Simulation summary

- 4H-SiC, O–S defect pair (OC–SC), 4H, charge state +1, S = 1/2, hh configuration on the C sublattice, approx. C1 symmetry: DD-PBE0 on HSE06 geometries (remark: probably depends on the cell's size; sensitive to the k-mesh) net spin on all the C atoms 0.23 electrons, net spin on all the O atoms 0.03 electrons, net spin on all the S atoms 0.03 electrons, net spin on all the Si atoms 0.72 electrons
- diamond (C), Mg–O defect pair (MgC–OC), spin-3/2 center with charge +1, near-Cs symmetry: r2SCAN on HSE06 geometries (remark: the ground state is unsure) net spin on all the C atoms 2.77 electrons, net spin on all the Mg atoms 0.12 electrons, net spin on all the O atoms 0.10 electrons